Relaxed structures from a DFT study of the reaction C5H5* + H* → CpH (ligand's removal by adsorbed hydrogen; following CpH → C5H5* + H*) on bare Cu(111)

They can include metastable forms and reference structures, such as a clean host or a free molecule. Learned potentials proposed many of the starting structures, and made any amorphous part.

A slab (C5Cu64H6), relaxed in r2SCAN+rVV10 with the first 32 atoms held:
75
Lattice="10.07 0 0 -5.035 8.7209 0 0 0 22.5" pbc="T T F"
Cu 0 1.454 6
Cu 2.518 1.454 6
Cu 5.035 1.454 6
Cu 7.553 1.454 6
Cu -1.259 3.634 6
Cu 1.259 3.634 6
Cu 3.776 3.634 6
Cu 6.294 3.634 6
Cu -2.517 5.814 6
Cu 0 5.814 6
Cu 2.517 5.814 6
Cu 5.035 5.814 6
Cu -3.776 7.994 6
Cu -1.259 7.994 6
Cu 1.259 7.994 6
Cu 3.776 7.994 6
Cu 1.259 0.727 8.056
Cu 3.776 0.727 8.056
Cu 6.294 0.727 8.056
Cu 8.811 0.727 8.056
Cu 0 2.907 8.056
Cu 2.517 2.907 8.056
Cu 5.035 2.907 8.056
Cu 7.552 2.907 8.056
Cu -1.259 5.087 8.056
Cu 1.259 5.087 8.056
Cu 3.776 5.087 8.056
Cu 6.294 5.087 8.056
Cu -2.518 7.267 8.056
Cu 0 7.267 8.056
Cu 2.518 7.267 8.056
Cu 5.035 7.267 8.056
Cu 5.026 0.02 10.113
Cu 7.548 0 10.077
Cu 10.061 0.001 10.08
Cu -1.262 2.203 10.11
Cu 1.249 2.191 10.091
Cu 3.769 2.184 10.086
Cu 6.291 2.189 10.086
Cu -0.025 4.376 10.135
Cu 2.524 4.353 10.115
Cu 5.034 4.365 10.086
Cu -3.763 6.535 10.117
Cu -1.265 6.521 10.138
Cu 1.237 6.534 10.101
Cu 3.768 6.547 10.076
Cu -2.521 8.719 10.09
Cu 7.548 4.366 10.167
Cu 0.002 1.428 12.111
Cu 2.494 1.45 12.121
Cu 7.549 1.421 12.095
Cu 1.274 3.622 12.12
Cu 2.537 5.823 12.106
Cu 4.997 5.843 12.1
Cu -3.805 8.02 12.114
Cu -1.272 8.029 12.114
Cu 1.266 8.019 12.106
Cu 3.766 7.998 12.127
Cu 5.024 1.457 12.19
Cu -1.266 3.577 12.218
Cu 3.765 3.636 12.19
Cu 6.251 3.621 12.159
Cu -2.575 5.848 12.237
Cu 0.047 5.851 12.205
H 5.014 2.91 13.139
C -0.304 4.358 14.344
C -0.289 5.786 14.338
C -1.655 3.919 14.352
C -2.493 5.089 14.368
C -1.652 6.229 14.364
H 0.561 3.727 14.508
H 8.084 2.92 14.601
H 6.52 5.089 14.598
H 0.563 6.397 14.605
H -1.97 7.245 14.558

A slab (C5Cu64H6), relaxed in r2SCAN+rVV10 with the first 32 atoms held:
75
Lattice="10.07 0 0 -5.035 8.7209 0 0 0 22.5" pbc="T T F"
Cu 0 1.454 6
Cu 2.518 1.454 6
Cu 5.035 1.454 6
Cu 7.553 1.454 6
Cu -1.259 3.634 6
Cu 1.259 3.634 6
Cu 3.776 3.634 6
Cu 6.294 3.634 6
Cu -2.517 5.814 6
Cu 0 5.814 6
Cu 2.517 5.814 6
Cu 5.035 5.814 6
Cu -3.776 7.994 6
Cu -1.259 7.994 6
Cu 1.259 7.994 6
Cu 3.776 7.994 6
Cu 1.259 0.727 8.056
Cu 3.776 0.727 8.056
Cu 6.294 0.727 8.056
Cu 8.811 0.727 8.056
Cu 0 2.907 8.056
Cu 2.517 2.907 8.056
Cu 5.035 2.907 8.056
Cu 7.552 2.907 8.056
Cu -1.259 5.087 8.056
Cu 1.259 5.087 8.056
Cu 3.776 5.087 8.056
Cu 6.294 5.087 8.056
Cu -2.518 7.267 8.056
Cu 0 7.267 8.056
Cu 2.518 7.267 8.056
Cu 5.035 7.267 8.056
Cu 5.026 0.021 10.11
Cu 7.548 0 10.076
Cu 10.06 0.001 10.082
Cu -1.263 2.201 10.108
Cu 1.248 2.191 10.09
Cu 3.768 2.184 10.085
Cu 6.291 2.19 10.089
Cu -0.025 4.379 10.136
Cu 2.525 4.353 10.111
Cu 5.036 4.365 10.089
Cu -3.765 6.535 10.114
Cu -1.263 6.52 10.139
Cu 1.233 6.532 10.109
Cu 3.767 6.547 10.076
Cu -2.52 8.718 10.089
Cu 7.545 4.365 10.168
Cu 0.002 1.431 12.113
Cu 2.492 1.449 12.122
Cu 7.547 1.421 12.097
Cu 1.275 3.623 12.111
Cu 2.538 5.825 12.104
Cu 4.997 5.841 12.101
Cu -3.803 8.019 12.115
Cu -1.27 8.028 12.108
Cu 1.269 8.019 12.102
Cu 3.767 7.998 12.128
Cu 5.023 1.456 12.185
Cu -1.266 3.573 12.209
Cu 3.762 3.636 12.185
Cu 6.25 3.619 12.172
Cu -2.577 5.849 12.224
Cu 0.042 5.847 12.235
H 4.993 2.895 13.135
C -1.062 3.908 14.343
C -2.314 4.59 14.357
C -0.03 4.904 14.363
C -2.068 5.99 14.356
C -0.643 6.18 14.367
H 6.794 4.124 14.532
H -0.919 2.868 14.607
H 1.018 4.708 14.555
H -2.794 6.751 14.609
H -0.146 7.116 14.585

A slab (C5Cu64H6), relaxed in r2SCAN+rVV10 with the first 32 atoms held:
75
Lattice="10.07 0 0 -5.035 8.7209 0 0 0 22.5" pbc="T T F"
Cu 0 1.454 6
Cu 2.518 1.454 6
Cu 5.035 1.454 6
Cu 7.553 1.454 6
Cu -1.259 3.634 6
Cu 1.259 3.634 6
Cu 3.776 3.634 6
Cu 6.294 3.634 6
Cu -2.517 5.814 6
Cu 0 5.814 6
Cu 2.517 5.814 6
Cu 5.035 5.814 6
Cu -3.776 7.994 6
Cu -1.259 7.994 6
Cu 1.259 7.994 6
Cu 3.776 7.994 6
Cu 1.259 0.727 8.056
Cu 3.776 0.727 8.056
Cu 6.294 0.727 8.056
Cu 8.811 0.727 8.056
Cu 0 2.907 8.056
Cu 2.517 2.907 8.056
Cu 5.035 2.907 8.056
Cu 7.552 2.907 8.056
Cu -1.259 5.087 8.056
Cu 1.259 5.087 8.056
Cu 3.776 5.087 8.056
Cu 6.294 5.087 8.056
Cu -2.518 7.267 8.056
Cu 0 7.267 8.056
Cu 2.518 7.267 8.056
Cu 5.035 7.267 8.056
Cu -0.008 0.02 10.111
Cu 2.515 0.002 10.089
Cu 5.031 0.005 10.086
Cu 7.542 0.025 10.108
Cu 1.238 2.175 10.116
Cu 3.771 2.19 10.079
Cu 6.303 2.195 10.136
Cu -2.511 4.355 10.107
Cu -0.018 4.358 10.108
Cu 2.507 4.364 10.089
Cu 5.033 4.361 10.081
Cu -1.282 6.535 10.111
Cu 1.257 6.546 10.077
Cu 3.788 6.542 10.114
Cu 6.282 6.544 10.073
Cu 8.806 2.177 10.174
Cu 2.547 1.447 12.112
Cu 4.998 1.452 12.11
Cu 3.753 3.632 12.114
Cu 1.278 3.652 12.114
Cu 0.001 5.84 12.112
Cu 2.508 5.82 12.125
Cu -3.757 7.995 12.095
Cu -1.263 7.997 12.136
Cu 1.227 7.979 12.106
Cu 3.764 7.98 12.11
Cu 0.054 1.427 12.231
Cu 7.493 1.434 12.235
Cu -1.245 3.672 12.196
Cu 6.256 3.661 12.163
Cu -2.533 5.841 12.162
Cu 5.02 5.823 12.18
H 6.279 5.126 13.113
C 7.661 2.366 14.347
C -1.283 3.254 14.321
C 8.144 1.033 14.364
C -0.489 1.082 14.365
C -0.102 2.447 14.353
H 6.641 2.666 14.547
H 0.899 2.817 14.536
H 0.158 0.249 14.603
H 7.556 0.155 14.596
H -1.32 4.3 14.599

A slab (C5Cu64H6), relaxed in r2SCAN+rVV10 with the first 32 atoms held:
75
Lattice="10.07 0 0 -5.035 8.7209 0 0 0 22.5" pbc="T T F"
Cu 0 1.454 6
Cu 2.518 1.454 6
Cu 5.035 1.454 6
Cu 7.552 1.454 6
Cu -1.259 3.634 6
Cu 1.259 3.634 6
Cu 3.776 3.634 6
Cu 6.294 3.634 6
Cu -2.518 5.814 6
Cu 0 5.814 6
Cu 2.518 5.814 6
Cu 5.035 5.814 6
Cu -3.776 7.994 6
Cu -1.259 7.994 6
Cu 1.259 7.994 6
Cu 3.776 7.994 6
Cu 1.259 0.727 8.056
Cu 3.776 0.727 8.056
Cu 6.294 0.727 8.056
Cu 8.811 0.727 8.056
Cu 0 2.907 8.056
Cu 2.518 2.907 8.056
Cu 5.035 2.907 8.056
Cu 7.552 2.907 8.056
Cu -1.259 5.087 8.056
Cu 1.259 5.087 8.056
Cu 3.776 5.087 8.056
Cu 6.294 5.087 8.056
Cu -2.518 7.267 8.056
Cu 0 7.267 8.056
Cu 2.518 7.267 8.056
Cu 5.035 7.267 8.056
Cu 5.025 0.02 10.114
Cu 7.547 0 10.077
Cu 10.06 0.001 10.08
Cu -1.263 2.204 10.112
Cu 1.249 2.19 10.09
Cu 3.77 2.184 10.087
Cu 6.291 2.189 10.086
Cu -0.026 4.375 10.135
Cu 2.524 4.353 10.114
Cu 5.035 4.365 10.087
Cu -3.764 6.536 10.116
Cu -1.266 6.522 10.137
Cu 1.236 6.535 10.102
Cu 3.768 6.547 10.078
Cu -2.521 8.719 10.091
Cu -2.521 4.366 10.172
Cu 0.002 1.428 12.111
Cu 7.55 1.421 12.094
Cu 2.494 1.45 12.121
Cu 1.277 3.62 12.114
Cu 2.534 5.822 12.108
Cu 4.996 5.843 12.099
Cu -3.806 8.022 12.113
Cu -1.271 8.031 12.115
Cu 1.265 8.019 12.107
Cu 3.765 7.997 12.128
Cu 5.025 1.459 12.189
Cu -1.264 3.576 12.229
Cu 3.767 3.637 12.19
Cu 6.254 3.622 12.161
Cu 0.043 5.848 12.203
Cu -2.578 5.852 12.234
H 5.016 2.911 13.14
C -0.263 5.675 14.33
C -1.791 3.94 14.361
C -0.408 4.252 14.351
C -2.521 5.181 14.363
C -1.579 6.239 14.354
H 0.396 3.548 14.528
H -1.804 7.283 14.536
H 7.856 2.974 14.603
H 6.499 5.278 14.604
H 0.64 6.206 14.605
